GGA-PBEsol run on MoSi2 (space group I4/mmm), C11b structure, under a constant hydrostatic pressure of 4 GPa, in shear on (110) along [1-11], other stresses relaxed, stress and strain counted from the hydrostatic state finished: shear stress based on instantaneous area at a shear strain γ of 21% = 30.0 GPa, shear stress based on instantaneous area at a shear strain γ of 24.5% = 31.1 GPa, shear stress based on instantaneous area at a shear strain γ of 28% = 30.6 GPa, shear stress based on instantaneous area at a shear strain γ of 31.5% = 28.0 GPa
r2SCAN+rVV10 run on bare Ru(0001) surface, H2 adsorbed on a full inhibitor layer of acetic acid (bound by AcOH → C2H3O2* + ½ H2; 7.6 per nm²), simulation cell cross-section 1.57 nm² (remark: includes a rearrangement of the surface) finished: adsorption-induced change in cell dipole moment, positive with the positive end outward = 0.00 e Å, adsorption-induced change in work function, ΔW = 0.01 eV, shift in the adsorption energy due to zero-point vibrations = 0.16 eV, adsorption entropy from harmonic vibrational frequencies at 250 °C and 1 bar = -123 J/(mol K)
r2SCAN+rVV10 run on amorphous Al3O3N, one H2O molecule, at one cell's lowest site, centred 2.27 Å from the nearest atom of the undisturbed glass, closest contact H to O 1.58 Å, at rest (remark: a learned potential made the glass; for the intact gas, which may also react with the glass) finished: 7th highest harmonic frequency of the guest (host atoms fixed) = 360 cm-1, 8th highest harmonic frequency of the guest (host atoms fixed) = 310 cm-1, 9th highest harmonic frequency of the guest (host atoms fixed) = 250 cm-1
r²SCAN run on zinc-blende ZnSe (space group F-43m), vacancy of Se next to interstitial H, charge +1, C2v symmetry, atom: the defect's H, with 2 Zn as neighbours finished: Zn-H-Zn angle = 140 degrees